{"compound": "triclinic Cs8Mg4SbAs3I4", "space_group": "P1, No. 1", "method": "AM05", "average electron effective mass [m0]": 0.23}
{"compound": "monoclinic WMo2S6", "space_group": "Cm, No. 8", "system": "nanosheet, 1 layer", "method": "GGA-PBE", "average electron effective mass [m0]": 0.42}